First-principles data

With r2SCAN+U+rVV10 shifted to the HSE06 gap, we obtain for potassium strontium cobalt bromide (KSrCoBr5) (C2/c, monoclinic) a direct optical absorption onset E_onset at 1 μm⁻¹ of 4.38 eV, a theoretical absorption onset relative to the band gap of 0.07 eV, a direct optical absorption onset E_onset at 10 μm⁻¹ of 4.59 eV, a coefficient of direct absorption for 589 nm light of 0.00 per μm and a photovoltaic efficiency limit of a 0.5 μm film from direct optical transitions of 0.0 %.
Calculations on NaTl2Al3F12 (R-3m) with r2SCAN shifted to the HSE06 gap with spin–orbit coupling yield a direct optical absorption onset E_onset at 1 μm⁻¹ of 6.60 eV, a theoretical absorption onset relative to the band gap of 0.02 eV, a direct optical absorption onset E_onset at 10 μm⁻¹ of 6.60 eV, a coefficient of direct absorption for 589 nm light of 0.00 per μm and a photovoltaic efficiency limit of a 0.5 μm film from direct optical transitions of 0.0 %.
Calculations on BaOs2F12 (P-1) with r2SCAN+rVV10 shifted to the HSE06 gap yield a direct optical absorption onset E_onset at 1 μm⁻¹ of 3.72 eV, a theoretical absorption onset relative to the band gap of 0.04 eV, a direct optical absorption onset E_onset at 10 μm⁻¹ of 6.20 eV, a coefficient of direct absorption for 589 nm light of 0.00 per μm and a photovoltaic efficiency limit of a 0.5 μm film from direct optical transitions of 0.5 %.
Calculations on KLi3B4O8 (R-3) with r2SCAN shifted to the HSE06 gap yield a direct optical absorption onset E_onset at 1 μm⁻¹ of 7.52 eV, a theoretical absorption onset relative to the band gap of 0.40 eV, a direct optical absorption onset E_onset at 10 μm⁻¹ of 8.50 eV, a coefficient of direct absorption for 589 nm light of 0.00 per μm and a photovoltaic efficiency limit of a 0.5 μm film from direct optical transitions of 0.0 %.